Calculated properties

LDA on r²SCAN+rVV10 geometries run on substrate-free Hf₀.₅Zr₀.₅O₂ film 6 cation layers thick, cut parallel to the (110) plane of the tetragonal P42/nmc crystal, 1 peroxo-type O adatom(s) per 26 Å² surface cell on each side, layer-by-layer Hf/Zr ordering, indices of the 3.6 × 3.6 × 5.2 Å bulk cell (remark: not checked against measurements; the bare film is only metastable; it may have no barrier to the lower form; only metastable) finished: energy of the peroxide-bearing film minus that of the bare film and the O₂ consumed, per added O = -0.583 eV
one-shot HSE06 on r²SCAN+rVV10 orbitals and geometries run on a free-standing (001) film of 6 cation layers cut from polar orthorhombic (Pca21) ZrO2, polar axis c, with 1 × (O replaced by 2 Cl) on each face per 27 Å² cell, faces named by its polarization as cut (remark: not checked against measurements; the film left that phase as it relaxed, and what it became depends on the search; rough, as the bare film leaves this phase) finished: E(products) − E(reactants) per O replaced by 2 Cl when the clean slab reacts with HCl and liberates H₂O = -0.543 eV
one-shot HSE06 on r²SCAN+rVV10 orbitals and geometries run on a free-standing (101) film of 8 cation layers cut from polar orthorhombic (Pca21) HfO2, polar axis c, with 1 × (OH⁻ added on the positive face and H⁺ added on the negative face) per 36 Å² cell (remark: not checked against measurements; the bare film is only metastable) finished: energy of reaction of the pristine film with H₂O, per charge pair formed on its faces (negative if exothermic) = -3.087 eV